DFT results

Task: estimate the HSE06 hybrid DFT result for H_i in the interface region of HfO2 on Ga-terminated GaAs(001) (5.4 Å into the GaAs from interface 2, the lower cation-terminated (001) face of GaAs against HfO2, bonded to 1 As + 1 Ga at charge +1, bonded to 1 Ga at charge -1) (remark: one site in one model; its depth differs with its charge; this method missed its lab check).
Answer: transition level above valence band of GaAs (+1/-1) 0.82 eV, transition level below conduction band of GaAs (+1/-1) 0.43 eV, transition level above valence band of amorphous HfO2 (+1/-1) 3.05 eV and transition level below conduction band of amorphous HfO2 (+1/-1) 2.51 eV

Q: What does r2SCAN meta-GGA give for H_i in the interface region of Al2O3 on As-terminated GaAs(001) (Al2O3/GaAs(001) interface 2, lower As-terminated GaAs face, 1.0 Å away on the GaAs side, coordinated by 1 As (q = +1) or 1 As (q = -1)) (remark: one site in one model; a metastable level in HSE06; the same calculation in HSE06 missed its lab check)?
A: The transition level above valence band of GaAs (0/-1) is 0.33 eV.

Task: estimate the HSE06 hybrid DFT result for V_As near the Al0.25Ga0.75As/GaAs(001) interface, with the Al0.25Ga0.75As pseudomorphic (5.0 Å into Al0.25Ga0.75As from interface no. 1, site having 1 Al and 3 Ga atoms as bonding partners) (remark: one site in one model; a metastable level; the defect moves or rebonds away from this site; includes a wider rearrangement of the stack; not converged with the cell's size; this method missed its lab check).
Answer: transition level above valence band of GaAs (-2/-3) 0.96 eV, transition level below conduction band of GaAs (-2/-3) 0.29 eV, transition level above valence band of Al0.25Ga0.75As (-2/-3) 1.10 eV and transition level below conduction band of Al0.25Ga0.75As (-2/-3) 0.47 eV